Within TASK, the oxygen vacancy (V_O) close to the interface of arsenic-terminated In0.5Ga0.5As(001) with Al2O3 (1.8 Å into amorphous Al2O3 from interface 1, the upper As-terminated In0.5Ga0.5As(001) face against Al2O3, site bonded to 4 Al) (remark: one site in one model; shallow levels aren't counted) is found to have a q (E_VBM ≤ EF ≤ E_CBM, In0.5Ga0.5As) of 0.00 e. Within HSE06, V_As near the In0.5Al0.5As/In0.5Ga0.5As(001) interface, with the In0.5Al0.5As pseudomorphic (distance into In0.5Ga0.5As from interface 2: 9.5 Å, first coordination shell of 2 Ga and 2 In) (remark: one site in one model; shallow levels aren't counted) is found to have a q (E_VBM ≤ EF ≤ E_CBM, In0.5Ga0.5As) of 1 e.